DFT (r2SCAN) predicts that PdAu6Zn (space group I4/mmm) has a plasma energy ħω_p of 7.24 eV, an rms Fermi velocity ⟨v_F²⟩^(1/2) of 10.2 ×10⁵ m/s, a product of electrical resistivity ρ and carrier mean free path λ of 10.2 ×10⁻¹⁶ Ω m², a minimum unscreened plasma frequency of 7.07 eV, a plasma frequency along the direction where it is highest of 7.32 eV and a product of resistivity and electron mean free path along the most favourable axis of 10.1 ×10⁻¹⁶ Ω m².

DFT (r2SCAN) predicts that Y3Zn2In2 (space group C2/m) has a plasma energy ħω_p of 3.08 eV, an rms Fermi velocity ⟨v_F²⟩^(1/2) of 3.79 ×10⁵ m/s, a product of electrical resistivity ρ and carrier mean free path λ of 21.8 ×10⁻¹⁶ Ω m², a minimum unscreened plasma frequency of 2.28 eV, a plasma frequency along the direction where it is highest of 3.49 eV and a product of resistivity and electron mean free path along the most favourable axis of 16.5 ×10⁻¹⁶ Ω m².

DFT (r2SCAN) predicts that ZrTi3Zn8 (space group P3m1) has a plasma energy ħω_p of 3.36 eV, an rms Fermi velocity ⟨v_F²⟩^(1/2) of 3.63 ×10⁵ m/s, a product of electrical resistivity ρ and carrier mean free path λ of 16.9 ×10⁻¹⁶ Ω m², a minimum unscreened plasma frequency of 3.14 eV, a plasma frequency along the direction where it is highest of 3.77 eV and a product of resistivity and electron mean free path along the most favourable axis of 12.8 ×10⁻¹⁶ Ω m².

DFT (r2SCAN) gives ZrTi2Ni2Pd2As4 (space group Pm) a plasma energy ħω_p of 1.25 eV, an rms Fermi velocity ⟨v_F²⟩^(1/2) of 2.33 ×10⁵ m/s, a product of electrical resistivity ρ and carrier mean free path λ of 79.1 ×10⁻¹⁶ Ω m², a minimum unscreened plasma frequency of 1.16 eV, a plasma frequency along the direction where it is highest of 1.39 eV and a product of resistivity and electron mean free path along the most favourable axis of 63.4 ×10⁻¹⁶ Ω m².

DFT (r2SCAN) predicts that Zr6CO (space group R32) has a plasma energy ħω_p of 1.64 eV, an rms Fermi velocity ⟨v_F²⟩^(1/2) of 1.44 ×10⁵ m/s, a product of electrical resistivity ρ and carrier mean free path λ of 30.8 ×10⁻¹⁶ Ω m², a minimum unscreened plasma frequency of 1.53 eV, a plasma frequency along the direction where it is highest of 1.69 eV and a product of resistivity and electron mean free path along the most favourable axis of 28.4 ×10⁻¹⁶ Ω m².

DFT (r2SCAN) gives Gd3CCl3 (space group I4132) a plasma energy ħω_p of 1.51 eV, an rms Fermi velocity ⟨v_F²⟩^(1/2) of 2.80 ×10⁵ m/s, a product of electrical resistivity ρ and carrier mean free path λ of 68.5 ×10⁻¹⁶ Ω m² and a current spin polarisation P of 50 %.

DFT (r2SCAN) predicts that Sr2PdPt3Sb4 (space group P-4m2) has a plasma energy ħω_p of 3.89 eV, an rms Fermi velocity ⟨v_F²⟩^(1/2) of 5.32 ×10⁵ m/s, a product of electrical resistivity ρ and carrier mean free path λ of 20.1 ×10⁻¹⁶ Ω m², a minimum unscreened plasma frequency of 3.00 eV, a plasma frequency along the direction where it is highest of 4.26 eV and a product of resistivity and electron mean free path along the most favourable axis of 16.3 ×10⁻¹⁶ Ω m².

DFT (r2SCAN) predicts that BaMgIn2 (space group R-3m) has a plasma energy ħω_p of 3.14 eV, an rms Fermi velocity ⟨v_F²⟩^(1/2) of 4.92 ×10⁵ m/s, a product of electrical resistivity ρ and carrier mean free path λ of 26.6 ×10⁻¹⁶ Ω m², a minimum unscreened plasma frequency of 2.80 eV, a plasma frequency along the direction where it is highest of 3.30 eV and a product of resistivity and electron mean free path along the most favourable axis of 25.6 ×10⁻¹⁶ Ω m².

DFT (r2SCAN) predicts that GdCo3B2 (space group P6/mmm) has a plasma energy ħω_p of 3.06 eV, an rms Fermi velocity ⟨v_F²⟩^(1/2) of 3.26 ×10⁵ m/s, a product of electrical resistivity ρ and carrier mean free path λ of 19.1 ×10⁻¹⁶ Ω m², a minimum unscreened plasma frequency of 2.09 eV, a plasma frequency along the direction where it is highest of 4.40 eV and a product of resistivity and electron mean free path along the most favourable axis of 9.50 ×10⁻¹⁶ Ω m².

DFT (r2SCAN) gives Y2Ir5SnSi2 (space group P4/mbm) a plasma energy ħω_p of 4.63 eV, an rms Fermi velocity ⟨v_F²⟩^(1/2) of 7.09 ×10⁵ m/s, a product of electrical resistivity ρ and carrier mean free path λ of 17.3 ×10⁻¹⁶ Ω m², a minimum unscreened plasma frequency of 2.17 eV, a plasma frequency along the direction where it is highest of 7.41 eV and a product of resistivity and electron mean free path along the most favourable axis of 7.04 ×10⁻¹⁶ Ω m².

DFT (r2SCAN) predicts that SrPdSn2Si (space group I4mm) has a plasma energy ħω_p of 4.37 eV, an rms Fermi velocity ⟨v_F²⟩^(1/2) of 7.47 ×10⁵ m/s, a product of electrical resistivity ρ and carrier mean free path λ of 20.5 ×10⁻¹⁶ Ω m², a minimum unscreened plasma frequency of 3.98 eV, a plasma frequency along the direction where it is highest of 4.55 eV and a product of resistivity and electron mean free path along the most favourable axis of 19.8 ×10⁻¹⁶ Ω m².

DFT (r2SCAN) gives Hf4C2TeSe (space group P-6m2) a plasma energy ħω_p of 3.29 eV, an rms Fermi velocity ⟨v_F²⟩^(1/2) of 6.46 ×10⁵ m/s, a product of electrical resistivity ρ and carrier mean free path λ of 30.4 ×10⁻¹⁶ Ω m², a minimum unscreened plasma frequency of 2.56 eV, a plasma frequency along the direction where it is highest of 3.60 eV and a product of resistivity and electron mean free path along the most favourable axis of 25.0 ×10⁻¹⁶ Ω m².